* Fe5Co4Si3 in Imm2: optPBE-vdW density of states within about 0.4 eV of the Fermi level 0.657 states/eV per atom, spin polarisation near the Fermi level -25.13 %, largest spin moment on one atom 2.664 μB
* In2 Zr1 in I41/amd: r2SCAN meta-GGA density of states within about 0.4 eV of the Fermi level 0.367 states/eV per atom
* S6 Se4 Sn4 V1 in P3m1: HSE06+D3(BJ) density of states within about 0.4 eV of the Fermi level 0.113 states/eV per atom, spin polarisation near the Fermi level 61.42 %, largest spin moment on one atom 1.669 μB
* S2 Se2 Ta1 W1 in P-3m1: HSE06+D3(BJ) density of states within about 0.4 eV of the Fermi level 0.275 states/eV per atom
* Ag1 Au1 Co1 Sn2 in P3m1, spins ferromagnetic: SOGGA density of states within about 0.4 eV of the Fermi level 0.443 states/eV per atom, largest spin moment on one atom 0.000 μB
* Nb2 S1 Se1 Te2 in P3m1: HSE06 hybrid DFT density of states within about 0.4 eV of the Fermi level 0.647 states/eV per atom
* ZrB12 in Fm-3m, -1% biaxial strain in the (001) plane: DFT (PBEsol) density of states within about 0.4 eV of the Fermi level 0.099 states/eV per atom, energy relative to the unstrained cell 2.573 meV/atom, mean in-plane stress, positive in tension -5.429 GPa
* Li6 Ta7 in R-3m, on the lattice of Ta7Cu6: r2SCAN meta-GGA density of states within about 0.4 eV of the Fermi level 0.778 states/eV per atom
* C2 Si3 Sn1 in P3m1, +0.75% biaxial strain in the (0001) plane: DFT (PBEsol) density of states within about 0.4 eV of the Fermi level 0.133 states/eV per atom, energy relative to the unstrained cell 1.456 meV/atom, mean in-plane stress, positive in tension 2.014 GPa
* Hf3ZrPd4Ge4 in Cm, +0.5% uniaxial strain along [100]: HSE06 hybrid DFT density of states within about 0.4 eV of the Fermi level 0.204 states/eV per atom
* Ba1 Cu1 O6 Te1 in P-31m: r2SCAN+D3(BJ) density of states within about 0.4 eV of the Fermi level 0.418 states/eV per atom
* Ba3Ta2CrO9 in P-3m1, +2% uniaxial strain along [0001]: r2SCAN+rVV10 density of states within about 0.4 eV of the Fermi level 0.142 states/eV per atom, spin polarisation near the Fermi level -65.92 %, largest spin moment on one atom 2.313 μB, energy relative to the unstrained cell 4.290 meV/atom, uniaxial stress, positive in tension 5.185 GPa
* S1 Se7 Ta1 W3 in P3m1, -1.5% uniaxial strain along [11-20], other dimensions held: GFN1-xTB (tight binding) density of states within about 0.4 eV of the Fermi level 0.326 states/eV per atom, energy relative to the unstrained cell 1.922 meV/atom, uniaxial stress, positive in tension -2.296 GPa
* HfTa2W8 in C2/m, +1.5% uniaxial strain along [001]: MS-PBEl density of states within about 0.4 eV of the Fermi level 0.508 states/eV per atom
* Au8 Fe3 in C2/m, no spin: rVV10 density of states within about 0.4 eV of the Fermi level 1.705 states/eV per atom
* La2 Ni1 Pd1 Pt8 in P6/mmm: r2SCAN meta-GGA density of states within about 0.4 eV of the Fermi level 0.682 states/eV per atom
* Mo1 Nb3 W4 in P4/mmm: DFT (PBEsol) density of states within about 0.4 eV of the Fermi level 0.521 states/eV per atom
* Cr1 Mo5 Ta6 in Immm: r2SCAN+SOC density of states within about 0.4 eV of the Fermi level 0.809 states/eV per atom
* Ni1 O4 V1 in Imma, -2.4% biaxial strain in the (001) plane: DFT (PBEsol) density of states within about 0.4 eV of the Fermi level 0.423 states/eV per atom, spin polarisation near the Fermi level 6.95 %, largest spin moment on one atom 0.219 μB
* Cu10 Ni5 Pt1 in Cmmm: DFT (PBEsol) (remark: doubtful) density of states within about 0.4 eV of the Fermi level 1.052 states/eV per atom
* FeCoAl2 in I41/amd: DFT-LDA density of states within about 0.4 eV of the Fermi level 0.790 states/eV per atom, spin polarisation near the Fermi level -28.13 %, shear modulus (Hill average) 127.1 GPa, Young's modulus (Hill average) 316.6 GPa, highest zone-centre vibration of the computed cell 415.7 cm⁻¹, largest spin moment on one atom 0.429 μB
* MoPt3S8 in C2/m: r2SCAN+rVV10 (remark: not the ground state) density of states within about 0.4 eV of the Fermi level 0.182 states/eV per atom, spin polarisation near the Fermi level 61.89 %, largest spin moment on one atom 1.499 μB
* Fe2CoMn3 in P2/m, at 12 GPa: DFT (PBEsol) density of states within about 0.4 eV of the Fermi level 1.238 states/eV per atom, largest spin moment on one atom 0.979 μB
* S4 Se6 V5 in P3m1, -3.6% uniaxial strain along [1-100]: rev-vdW-DF2 density of states within about 0.4 eV of the Fermi level 0.652 states/eV per atom, energy relative to the unstrained cell 11.31 meV/atom, uniaxial stress, positive in tension -5.494 GPa
* AuCu3-type YTl3 in Pm-3m, on the lattice of UTl3: PBEsol+U density of states within about 0.4 eV of the Fermi level 0.506 states/eV per atom
* Nb1 Ni2 Si2 Ta1 in Pmn21, at 8 GPa: r2SCAN meta-GGA density of states within about 0.4 eV of the Fermi level 0.543 states/eV per atom
* La2 Sb1 Se1 in Fd-3m, +1.2% biaxial strain in the (001) plane: r2SCAN meta-GGA density of states within about 0.4 eV of the Fermi level 0.458 states/eV per atom, energy relative to the unstrained cell 4.413 meV/atom, mean in-plane stress, positive in tension 1.787 GPa
* indium(III) antimonide in Cmcm, +2% biaxial strain in the (100) plane: WC density of states within about 0.4 eV of the Fermi level 0.429 states/eV per atom
* Ag3 Au1 Sb4 Te4 in P1, Cm order: r2SCAN meta-GGA density of states within about 0.4 eV of the Fermi level 0.275 states/eV per atom
* GdFeO3-type SRO, +2.25% shear strain between [010] and [100]: DFT (PBEsol) density of states within about 0.4 eV of the Fermi level 0.833 states/eV per atom, energy relative to the unstrained cell 1.207 meV/atom, shear stress 1.459 GPa
* Bi2 Sb1 Zr3 in Cmcm, -1.5% uniaxial strain along [010]: r2SCAN meta-GGA density of states within about 0.4 eV of the Fermi level 0.574 states/eV per atom, energy relative to the unstrained cell 2.911 meV/atom, uniaxial stress, positive in tension -2.652 GPa
* P1 S2 Sc4 Se1 in Imma, Imma order with 46% unlike pairs: r2SCAN meta-GGA density of states within about 0.4 eV of the Fermi level 0.442 states/eV per atom, energy relative to the P2/m order -0.691 meV/atom